formula  symmetry  method  average volume per atom [Å³/atom]
trigonal TiNbFe<sub>4</sub>  P3m1, No. 156  DFT (PBE)  12.9